OFR2 gives Au3Ag2In intermetallic [Pmmn] (remark: doubtful: it includes the strain energy of another functional's geometry) a formation energy of -0.09 eV/atom. WC gives a (0001)-oriented slab of Sc4Co2Au intermetallic (slab thickness of about 14 Å, surface indexed in the ordered cell) a density of states within about 0.2 eV of the Fermi level of 0.664 states/eV per atom. PBEsol+DMFT gives As substituting for O (2-fold site) in Ba5Cr5O14 [P-3m1] (1 in 14) (remark: not the ground state) a largest lasting moment of a d shell in the paramagnet of 2.879 μB and a largest instantaneous moment of a d shell of 3.034 μB. r2SCAN meta-GGA predicts that the (110) surface of In2PBi [I-42d] (4.5 Å film) has a surface energy of 0.37 J/m2. r2SCAN meta-GGA gives a phosphorus-for-carbon substitution (P_C) (site 5 of 6) in hafnium tantalum niobium carbide HfTa2Nb3C6 [P3m1] (1 of 24 replaced) (remark: doubtful) a substitution energy of 1.35 eV. r2SCAN meta-GGA predicts that a selenium-for-chlorine substitution (Se_Cl) (site 1 of 2) in sodium cadmium tin chloride Na2CdSnCl6 [R3] (1 of 24 replaced) has a net spin moment of the cell of 1 μB and a largest spin moment on one atom of 0.244 μB. vdW-DF2 gives a scandium-for-lanthanum substitution (Sc_La) in SrLaY2Co intermetallic [P2/m] (1 of 6 replaced) (remark: doubtful: it includes the strain energy of another functional's geometry) a substitution energy of 0.25 eV. HSE06 hybrid DFT predicts that the monoclinic NiTi(001) surface (18.6 Å slab) (remark: doubtful: it includes the strain energy of another functional's geometry) has a surface energy of 1.90 J/m2. WC gives Ge substituting for N in β-SrCN2 [R-3m] (1 in 16) (remark: doubtful: it includes the strain energy of another functional's geometry) a substitution energy of 5.21 eV. BEEF-vdW gives the titanium cobalt phosphide TiCo2P2 [P-3m1] (remark: doubtful: it includes the strain energy of another functional's geometry) a formation energy of -0.78 eV/atom. SevenNet-0 (machine-learned potential) predicts that the calcium oxide CaO4 [P2/m] (remark: doubtful: it relaxed to a cell whose proportions differ from the given one's by over 8%) has a lowest optical phonon at the zone centre (negative if imaginary) of 23.42 cm⁻¹. SOGGA gives a neutral Sr-on-Si antisite in SrSiO3 [Pm-3m] (40-atom cell) (remark: doubtful: the moment doesn't fit the electron count, so bands are partly filled on this k-mesh) a theoretical widest gap near the Fermi level of 4.915 eV and a theoretical gap between filled and empty levels of 0.000 eV.